Computed values

ordered KAuSe<sub>0.5</sub>S<sub>0.5</sub> [Pmc2<sub>1</sub>]
functional: r2SCAN
remark: doubtful: two programs disagree under PBEsol
unit-cell edge length b: 5.921 Å
average distance from S to its 2 nearest neighbors: 2.329 Å